Simulation summary

compound	symmetry	system	theory	remark	net magnetization [μB/atom]	lab value
DyPbSrSbO6	F-43m, no. 216	on the lattice of SrBaDySbO6	DFT-PBE	-	0.50	-
Bi2MnS4	R-3m, no. 166	-	vdW-DF2	-	0.71	-
InMn2Mo4O17	P-3m1, no. 164	-	DFT-r2SCAN	-	0.29	-
Cr2Br5	C2/c, no. 15	-	DFT-PBE	-	1.00	-
Pb2Fe2Lu	I4/mmm, no. 139	-	MS2	-	0.94	-
Li2NiAlO4	C2/m	-1.5% biaxial strain in the (001) plane	DFT-PBEsol	-	0.12	-
InCoNi	P6_3/mmc, no. 194	at 12 GPa	DFT-PBE	doubtful	0.18	-
Ti2EuCaO6	I-42m, no. 121	-	DFT (LDA)	-	0.68	-
cobalt aluminide (CoAl)	R-3m, no. 166	+0.75% uniaxial strain along [11-20]	DFT (LDA)	-	0.24	-
NbTa2VO8	Cmm2, no. 35	-1% biaxial strain in the (001) plane	DFT (LDA)	-	0.25	-
CsCl-type RhMn	-	+1% biaxial strain in the (001) plane	DFT-PBE	-	2.02	-
AlCo2Nb	P4/mmm, no. 123	-	DFT-r2SCAN	-	0.51	AlCo2Nb (Fm-3m): saturation moment per atom = 0.338 μB (at 4.2 or 5 K)
RuPtGeSi	P4mm, no. 99	-	DFT-PBE	-	0.11	-
FeLiNO4	P2_12_12_1, no. 19	-	PBE+U	-	0.00	-
RuVNi2Si8	P4/mmm	-	BLYP	-	0.14	-
tetragonal BFO	-	at 2 GPa	r2SCAN+rVV10	-	0.00	BiFeO3 (perovskite): saturation moment per atom = 0.01 μB (in a saturating field, 5 K, weak ferromagnetism of canted antiferromagnet, epitaxial film, SQUID magnetometry)
Fe6LiGe3Si	R3m, no. 160	-1.2% uniaxial strain along [0001]	DFT-PBEsol	-	0.95	-
CoBaOSe	Cmcm, no. 63	+1.2% biaxial strain in the (001) plane	DFT-PBEsol	-	0.73	-
NiMnAs2S6	C2, no. 5	on the lattice of MnNiP2S6	DFT (LDA)	-	0.11	-
CrCdF4	I4/mcm, no. 140	-	DFT-PBE	-	0.67	-
AlNiY3S7	P6_3, no. 173	spins alternating (0001) planes	DFT-PBEsol	-	0.00	-
ErSi2	P6/mmm	+2% uniaxial strain along [0001]	WC	-	0.79	-
NiCoRuCu	F-43m, no. 216	-	DFT-r2SCAN	-	1.09	-
rock-salt vanadium monoxide	-	+3% biaxial strain in the (110) plane, other dimensions held	DFT-PBEsol	-	0.00	-
Fe2Ga	Cmmm	-	DFT-PBEsol	-	0.00	-
Fe3PtCo2	P4/mmm	-	LAK	-	2.22	-
RuSnSr2O6	I4/m, no. 87	-	r2SCAN+rVV10	-	0.20	-
Ni4PdMnFe2	Pmmm, no. 47	-	DFT-PBEsol	not the ground state	1.50	-
Co7Fe	Cmm2, no. 35	-	DFT-PBEsol	-	1.71	-
L10 FeNi	-	-1% biaxial strain in the (001) plane	DFT-PBE	-	1.66	unstrained Fe0.5Ni0.5 (alloy, Fm-3m): saturation moment per atom = 1.56 μB (single crystal, 300 K, disordered, volume magnetization)
HfMoTi2O8	Cmm2	-	MS2	-	0.17	-
Co8Si3Ge	Pm, no. 6	spins ferromagnetic	DFT-PBE	-	0.17	-